Simulation summary

Si site occupied by Al in a stack of amorphous SiO2 between two Mo(110) contacts with an extra 1.8 O per nm², in a-SiO2, 3.2 Å from the outermost atomic plane of the electrode at interface 1, coordinated by 4 O, 8.9×10¹³ cm⁻² by PBEsol (remark: one site in one model; includes a wider rearrangement of the stack; only its sign was checked against measurements) -> ΔΦ_e, positive for increasing effective work function 0.24 eV
dissociation of adsorbed SiClF2 into adsorbed SiF2 and Cl on Si/Ti-terminated C54 TiSi2(131) (a < b < c setting) by r2SCAN+rVV10//rev-vdW-DF2 (remark: the same calculation in rev-vdW-DF2 missed its lab check) -> activation barrier relative to the adsorbed reactant 0.01 eV
SiCl4 on δ-Ni2Si(100), Ni-terminated, in the b < a < c axis setting by optB88-vdW//rev-vdW-DF2 (remark: the same calculation in rev-vdW-DF2 missed its lab check on binding energies) -> harmonic Gibbs free energy of adsorption at 10 Pa and 200 °C 0.24 eV, harmonic Gibbs free energy of adsorption at 10 Pa and 300 °C 0.49 eV, harmonic Gibbs free energy of adsorption at 10 Pa and 400 °C 0.72 eV
V_O near the a-ZrO2/a-SiO2 interface, 3-coordinated site (all Zr) in amorphous ZrO2, 2.7 Å away from interface 1 by HSE06 (remark: one site in one model) -> net magnetic moment (spin only) in charge state 0 0.00 Bohr magnetons, shortest Zr···Zr separation across the vacancy, charge state 0 3.46 angstrom
wurtzite Al0.75Sc0.25N doped with 2.08% B on the cation sites, stress-free, single Al35Sc12BN48 special quasirandom structure, collective polarization reversal through the hexagonal-BN-like intermediate by r2SCAN+rVV10 -> V/N_cation at the transition state 21.18 Å³, (c/a)_TS 1.294, theoretical band gap (at the transition state) 2.20 eV
clean surface of InGaZnO4 in the amorphous phase, surface O atom (bonded to Ga and In, and to Al of the adsorbate; 0.3 Å below the adsorbate-free surface's top heavy atom) beside intact adsorbed AlCl3, coverage 0.86 × 10¹⁴ cm⁻² by r2SCAN on r2SCAN+rVV10 geometries (remark: one small patch, and a learned potential made the glass) -> Bader charge on O in the ground state -1.38 e, QTAIM charge of O in the presence of the core hole, including the hole's charge -0.83 e
gas-phase DEA reaction WOBr3 + e⁻ → WBr3⁻ + O by B2GP-PLYP-D3(BJ)//ωB97X-D3(BJ) (remark: not checked against measurements) -> thermodynamic threshold (T = 0 K) 5.41 eV
Rh (space group Fm-3m), coherent twin boundary on (111), under 3% compressive strain along the plane's normal, counting the work against that constant stress by r2SCAN (remark: rough) -> expansion normal to the fault plane -0.01 angstrom